First-principles data

Within HSE06, the neutral yttrium vacancy (VY) (next to 4 Bi and 2 S) in Bi4Y5S [I4/m] (30-atom cell) is found to have a near-Fermi-level density of states (DOS, window half-width ≈ 0.4 eV) of 0.136 states/eV per atom.

A gallium atom occupying an antimony lattice site (GaSb) in NbSiSb [P4/nmm] (1 in 8) was studied in HSE06, where its near-Fermi-level density of states (DOS, window half-width ≈ 0.4 eV) equals 0.203 states/eV per atom.

Within r2SCAN+D3(BJ), the neutral antimony vacancy (VSb) (site 2 of 2) in La8Sb5Te [I-4] (28-atom cell) is found to have a near-Fermi-level density of states (DOS, window half-width ≈ 0.4 eV) of 0.969 states/eV per atom.

Within LDA, the neutral scandium vacancy (VSc) (site 2 of 2) in Sc6Sb3AsSe2 [C2/m] (36-atom cell) is found to have a near-Fermi-level density of states (DOS, window half-width ≈ 0.4 eV) of 0.320 states/eV per atom.